DFT results

r2SCAN run on Nb self-diffusion along the Σ3 (111)[1-10] symmetric tilt grain boundary in bcc Nb (remark: this method missed its lab check; the interface's composition is only metastable; a lower structure of the clean boundary exists) finished: E_f(V_Nb) = -0.27 eV, Nb self-interstitial atom formation energy = 0.41 eV